First-principles data

Calculations on Pb2BiTaS6 (space group C2/m) with PBE yield an effective mass of electrons of 0.29 m_e.
Calculations on LaTeF (space group P4/nmm) with PBE+D3 yield an effective mass of electrons of 0.39 m_e.
Calculations on Al3GaN2P2 (space group Pm) with LDA yield an effective mass of electrons of 0.23 m_e.
As measured, unstrained CdTe (zincblende, F-43m) has an electron mass of 0.096 m_e (298 K). With revPBE, we obtain for CdTe (+2.4% uniaxial deformation along [110], cell otherwise fixed) an effective mass of electrons of 0.06 m_e.
Calculations on MoW2O9 (space group Cmmm) (biaxial ε_∥ = +1%, (001) plane) with PBE (remark: doubtful: the gap is so narrow that the bands may be inverted) yield an effective mass of electrons of 0.24 m_e.
With PBEsol, we obtain for AlTaO4 (space group Cmc21) (remark: doubtful) an effective mass of electrons of 2.07 m_e.
Calculations on Ba2PbWO6 (space group I4/m) (on the lattice of Ba2CaWO6) with PBEsol yield an effective mass of electrons of 0.61 m_e.
With LDA, we obtain for ordered Ge2.5Si0.5N4 (space group F-43m) (+1.5% uniaxial deformation along [001], cell otherwise fixed) an effective mass of electrons of 0.37 m_e.